DFT-LDA run on rocksalt ZrN (Fm-3m, No. 225), neutral point defect Vac_Zr, 32-atom cell, N-rich growth conditions (remark: doubtful: it includes the strain energy of another functional's geometry) finished: formation energy = -0.26 eV